[DFT-r2SCAN] MnThN2 in P3121: net magnetic moment = 0.00 μB/atom
[r2SCAN+rVV10] GdCu₂I₅ in I4/m, tetragonal: net magnetic moment = 0.00 μB/atom
[r2SCAN+U+rVV10] KMnI₃ in Pnma, orthorhombic: net magnetic moment = 0.00 μB/atom
[DFT-r2SCAN] BiMnRuO₆ in P4₂nm, tetragonal: net magnetic moment = 0.00 μB/atom